First-principles data

| formula | system | method | remark | result |
|---|---|---|---|---|
| bare, unpassivated (001) surface of the monoclinic polymorph of HfO2 | surface O atom (bonded to 2 Hf, and to Mo of the adsorbate; 0.1 Å above the adsorbate-free surface's top heavy atom) beside intact adsorbed MoO2Cl2, adsorbed at an areal density of 0.95/nm² | r²SCAN ΔSCF on r²SCAN+rVV10 geometries | its lab check passed, but had no case like this; the surface is metastable, as it has a lower form; partly dissociated, with a bond stretched by over 18%; at best metastable, as a reacted form is lower; a bond of the surface opens | O 1s XPS binding energy referred to the vacuum level of the surface before adsorption and calibrated to a single measured peak 535.92 eV; O 1s binding energy shift relative to the substrate peak -0.13 eV; initial-state part of BE(O 1s) − BE(substrate O 1s) 0.09 eV; final-state (screening) contribution to the O 1s binding energy shift from the substrate line -0.22 eV |
| a-Al2O3 (7.2 OH/nm²) | O atom (bonded to C and Si, and to Al of the surface) of intact adsorbed SiMe3(OEt), adsorbed at an areal density of 0.90/nm² | PBEsol ΔSCF on r²SCAN+rVV10 geometries | its lab check passed, but had no case like this; one small patch, and a learned potential made the glass; the surface is metastable, as it has a lower form | O 1s XPS binding energy referred to the vacuum level of the surface before adsorption and calibrated to a single measured peak 538.40 eV; O 1s binding energy shift relative to the substrate peak 2.36 eV |
| dehydrated amorphous SiO2 with strained, exposed Si sites and 1.4 free OH/nm² | surface O atom (bonded to H and Si; 0.8 Å below the adsorbate-free surface's top heavy atom) beside reacted hexafluoroacetylacetone (enol) (split into C5HF6O2 (on Si) and H (on O)), adsorbed at an areal density of 0.69/nm² | PBEsol ΔSCF on r²SCAN+rVV10 geometries | its lab check passed, but had no case like this; one small patch, and a learned potential made the glass; the surface is metastable, as it has a lower form; other products may be lower | O 1s XPS binding energy referred to the vacuum level of the surface before adsorption and calibrated to a single measured peak 538.25 eV; O 1s binding energy shift relative to the substrate peak 0.08 eV |
| a-InGaZnO4 (6.9 OH/nm²) | surface O atom (bonded to H and 2 Zn, and to Ga of the adsorbate; donating an H bond to Cl; 0.8 Å below the adsorbate-free surface's top heavy atom) beside reacted GaCl3 (split into Cl2Ga (on O) and Cl (on Zn)), adsorbed at an areal density of 0.86/nm² | HSE06 ΔSCF on r²SCAN+rVV10 geometries | its lab check passed, but had no case like this; one small patch, and a learned potential made the glass; the surface is metastable, as it has a lower form; other products may be lower | O 1s XPS binding energy referred to the vacuum level of the surface before adsorption and calibrated to a single measured peak 537.19 eV; O 1s binding energy shift relative to the substrate peak 2.66 eV |